{"compound": "AlYCO", "space_group": "R-3m, no. 166", "system": "-1.6% uniaxial strain along [11-20]", "method": "SevenNet-l3i5 (machine-learned potential)", "volume per atom [A^3/atom]": 13}
{"compound": "Ca2BiI", "space_group": "R-3m", "system": "on the lattice of Sr2BiI", "method": "evGW0@PBEsol", "theoretical band gap [eV]": 1.8}